α-Ga2O3, Ag_Ga center by DD-RSH-CAM → shortest Ag–O separation, defect charge +2 1.97 angstrom, magnitude of the Ag displacement from its lattice site for defect charge +2 0.16 angstrom, shortest Ag–O separation, defect charge +1 1.98 angstrom, magnitude of the Ag displacement from its lattice site for defect charge +1 0.11 angstrom, shortest Ag–O separation, defect charge 0 2.08 angstrom, magnitude of the Ag displacement from its lattice site for defect charge 0 0.03 angstrom
sinoite (Si2ON2), Ag_Si center by r2SCAN → shortest Ag–O separation, defect charge +1 1.95 angstrom, magnitude of the Ag displacement from its lattice site for defect charge +1 0.43 angstrom, shortest Ag–O separation, defect charge 0 1.96 angstrom, magnitude of the Ag displacement from its lattice site for defect charge 0 0.48 angstrom, shortest Ag–N separation, defect charge -1 1.95 angstrom, magnitude of the Ag displacement from its lattice site for defect charge -1 0.51 angstrom
orthorhombic hafnium oxide HfO2 [Pca21], Ag_i center by DD-RSH-CAM (remark: this charge state isn't settled) → shortest Ag–O separation, defect charge -3 2.32 angstrom
B-Ta2O5, Ag_Ta center by DD-RSH-CAM → shortest Ag–O separation, defect charge +4 1.92 angstrom, magnitude of the Ag displacement from its lattice site for defect charge +4 0.30 angstrom, shortest Ag–O separation, defect charge +3 1.93 angstrom, magnitude of the Ag displacement from its lattice site for defect charge +3 0.31 angstrom, shortest Ag–O separation, defect charge +2 2.04 angstrom, magnitude of the Ag displacement from its lattice site for defect charge +2 0.44 angstrom
hexagonal La2O3 [P-3m1], interstitial Ag by HSE06 → shortest Ag–O separation, defect charge +3 2.26 angstrom, shortest Ag–O separation, defect charge +2 2.24 angstrom, shortest Ag–O separation, defect charge +1 2.43 angstrom, shortest Ag–O separation, defect charge -1 2.53 angstrom
alpha-quartz SiO2 [P3221], Ag_i center by HSE06 → shortest Ag–O separation, defect charge +2 2.06 angstrom, shortest Ag–O separation, defect charge +1 2.23 angstrom, shortest Ag–Si separation, defect charge -1 2.36 angstrom
ZrO2 [Pca21], interstitial Ag by HSE06 → shortest Ag–O separation, defect charge +3 1.93 angstrom, shortest Ag–O separation, defect charge +2 2.00 angstrom, shortest Ag–O separation, defect charge +1 2.09 angstrom, shortest Ag–O separation, defect charge -1 2.25 angstrom
rutile SnO2, Ag_Sn center by HSE06 → shortest Ag–O separation, defect charge +1 2.01 angstrom, magnitude of the Ag displacement from its lattice site for defect charge +1 0.00 angstrom, shortest Ag–O separation, defect charge 0 2.02 angstrom, magnitude of the Ag displacement from its lattice site for defect charge 0 0.00 angstrom, shortest Ag–O separation, defect charge -1 2.12 angstrom, magnitude of the Ag displacement from its lattice site for defect charge -1 0.00 angstrom
tetragonal zinc tin oxide Zn2SnO4 [P4122], Ag_Sn center by r2SCAN → shortest Ag–O separation, defect charge -2 2.15 angstrom, magnitude of the Ag displacement from its lattice site for defect charge -2 0.04 angstrom
magnesium oxide MgO, Ag_Mg center by DD-RSH-CAM (remark: this charge state isn't settled) → shortest Ag–O separation, defect charge +3 1.97 angstrom, magnitude of the Ag displacement from its lattice site for defect charge +3 0.00 angstrom, shortest Ag–O separation, defect charge +2 1.98 angstrom, magnitude of the Ag displacement from its lattice site for defect charge +2 0.01 angstrom, shortest Ag–O separation, defect charge +1 2.13 angstrom, magnitude of the Ag displacement from its lattice site for defect charge +1 0.00 angstrom
anatase TiO2 [I41/amd], Ag on Ti's site by HSE06 → shortest Ag–O separation, defect charge +3 1.91 angstrom, magnitude of the Ag displacement from its lattice site for defect charge +3 0.19 angstrom, shortest Ag–O separation, defect charge +2 1.94 angstrom, magnitude of the Ag displacement from its lattice site for defect charge +2 0.19 angstrom, shortest Ag–O separation, defect charge -1 2.07 angstrom, magnitude of the Ag displacement from its lattice site for defect charge -1 0.00 angstrom